- rhombohedral RbCrO$_{2}$ (R$\bar{3}$m): r2SCAN+U+rVV10 effective mass of electrons 0.65 m_e
- cubic LiZnSb: r2SCAN meta-GGA effective mass of electrons 0.29 m_e
- tetragonal In$_{4}$SiO$_{4}$ (I4$_{1}$/a): r2SCAN meta-GGA effective mass of electrons 0.39 m_e
- cubic Sr$_{3}$Sc$_{2}$O$_{5}$I$_{2}$ (I2$_{1}$3): r2SCAN+rVV10 effective mass of electrons 0.40 m_e
- trigonal LiAgMgS$_{2}$ (P3m1): r2SCAN meta-GGA effective mass of electrons 0.23 m_e
- tetragonal PtS: r2SCAN meta-GGA effective mass of electrons 0.98 m_e
- beta-Ga$_{2}$O$_{3}$: r2SCAN meta-GGA effective mass of electrons 0.27 m_e [experimental value: electron mass 0.284 m_e (β, single crystal, 300 K, isotropic, no detectable anisotropy, n-type, optical Hall effect)]
- cubic Ba$_{2}$MgMoO$_{6}$ (Fm$\bar{3}$m): r2SCAN meta-GGA effective mass of electrons 1.19 m_e
- monoclinic Ga$_{4}$Al$_{2}$O$_{9}$ (C2/m): r2SCAN meta-GGA effective mass of electrons 0.32 m_e
- cubic IrSbTe (P2$_{1}$3): r2SCAN meta-GGA effective mass of electrons 0.93 m_e
- In3Te4Cl (Cm): r2SCAN+rVV10 effective mass of electrons 0.24 m_e
- orthorhombic TiSnO$_{4}$ (Cmmm): r2SCAN meta-GGA effective mass of electrons 0.80 m_e
- vacancy-ordered double perovskite Cs$_{2}$PdBr$_{6}$: r2SCAN+rVV10 effective mass of electrons 0.56 m_e
- monoclinic Tl$_{4}$OBr$_{2}$ (P2$_{1}$/m): r2SCAN meta-GGA effective mass of electrons 0.26 m_e
- Li2PbSiO4 (I-42m): r2SCAN meta-GGA effective mass of electrons 0.80 m_e
- cubic Bi$_{12}$PoO$_{20}$ (I23): r2SCAN meta-GGA effective mass of electrons 0.67 m_e
- orthorhombic BiSCl (Pnma): r2SCAN meta-GGA effective mass of electrons 0.60 m_e
- tetragonal double perovskite Sr$_{2}$GaSbO$_{6}$: r2SCAN meta-GGA effective mass of electrons 0.30 m_e
- monoclinic BiTaO$_{4}$ (P2/c): r2SCAN meta-GGA effective mass of electrons 1.82 m_e
- monoclinic ThZrSe$_{6}$ (Pm): r2SCAN, without spin-orbit coupling effective mass of electrons 0.35 m_e
- Ba3AgAuO5 (C2/c): r2SCAN meta-GGA effective mass of electrons 4.55 m_e
- orthorhombic K$_{2}$Sn$_{2}$O$_{3}$ (Pmmn): r2SCAN meta-GGA effective mass of electrons 0.53 m_e
- LaBiOS2 (P4/nmm): r2SCAN+rVV10 effective mass of electrons 0.21 m_e
- trigonal Sr$_{3}$CdTa$_{2}$O$_{9}$ (P$\bar{3}$m1): r2SCAN meta-GGA effective mass of electrons 1.00 m_e